Simulation summary

We ran PBE0-D3(BJ)/SMD//B3LYP-D4 on aqueous-phase scission of the silicon–tin bond in SiH2(OH)-SnH3 (a molecular model for SiGeSn) by the HF2⁻ ion (explicit solvation by 3 further H2O, 1 mol dm⁻³ etchant, by an associative mechanism) (remark: this method missed its lab check) and found that its Gibbs energy at 25 °C of transition state 5 (2 hydrogen transfers) with respect to the infinitely separated reactants is 14.6 kJ mol⁻¹ and its ΔG(separated reactants → product complex) at 25 °C is -66.0 kJ mol⁻¹.